compound & symmetry & system & theory & remark & result \\
\hline
Y2Pt2In & P4/mbm & - & PBEsol with spin–orbit coupling & - & plasma energy (a) 3.5 eV; plasma energy (c) 4.3 eV \\
half-Heusler LaPdBi & - & - & r2SCAN with spin–orbit coupling & The undoped crystal's own electrons and holes change the coefficient by 10 μV/K or more up to 10¹⁸ per cm³ at 300 K, up to 10¹⁹ at 600 K and up to 10²⁰ at 900 K, and the second set's often at heavier doping and lower temperature too. Those values, of which some even have their sign reversed, hang on the gap, and on giving electrons and holes the same relaxation time. HSE06 gives these bands a gap of 0.24 eV & undoped Seebeck coefficient with scattering by density of states (300 K) 297 μV/K; undoped Seebeck coefficient with scattering by density of states (600 K) 166 μV/K; undoped Seebeck coefficient with scattering by density of states (900 K) 120 μV/K \\
cubic Cr$_3$B$_7$O$_{13}$Br & - & - & r2SCAN+U and HSE06 & - & largest longitudinal e 0.58 C/m²; largest longitudinal d 3.1 pC/N; largest shear d 5.4 pC/N; size of hydrostatic d 0.0 pC/N; largest longitudinal g 36.7 mV m/N; largest thickness coupling k2 1.4 % \\
AlCrSbO6 & P42nm & - & r2SCAN+U & - & vibrational free energy (50 K) 82 meV/atom; vibrational free energy (100 K) 81 meV/atom; vibrational free energy (200 K) 76 meV/atom; vibrational free energy (298 K) 65 meV/atom; vibrational free energy (600 K) -2 meV/atom; vibrational free energy (1000 K) -143 meV/atom \\
monoclinic CaLa$_2$Te$_4$ & P2/m & - & r2SCAN+rVV10 & - & vibrational free energy (50 K) 18 meV/atom; vibrational free energy (100 K) 10 meV/atom; vibrational free energy (200 K) -19 meV/atom; vibrational free energy (298 K) -60 meV/atom; vibrational free energy (600 K) -231 meV/atom; vibrational free energy (1000 K) -518 meV/atom \\
orthorhombic Rb$_2$CoS$_2$ & Ibam & - & r2SCAN+rVV10 and HSE06 & - & highest polar longitudinal frequency 331 cm-1 \\
cubic GaAl$_3$Sb$_4$ & P-43m & conduction-band electrons & HSE06 with spin–orbit coupling & - & Seebeck coefficient at 900 K (doping 1e+18 per cm³) -420 μV/K; Seebeck coefficient at 900 K (doping 1e+19 per cm³) -243 μV/K; Seebeck coefficient at 900 K (doping 1e+20 per cm³) -135 μV/K \\
monoclinic YCuW2O8 (yttrium copper tungsten oxide) & P2/c & T/K = 300 & r2SCAN meta-GGA & - & lattice thermal conductivity 1.6 W/(m K); isotopically pure lattice thermal conductivity 1.6 W/(m K); lattice thermal conductivity in 100 nm grains 1.4 W/(m K); lattice thermal diffusivity 0.61 mm²/s; isochoric heat capacity 2.58 MJ/(m³ K); heat capacity weighted anharmonic linewidth percent of frequency 4.6 \\